First-principles data

ReAgF₆ [R3̄] | DFT (PBEsol) (remark: without LO-TO splitting) | highest zone-center phonon: 643 cm⁻¹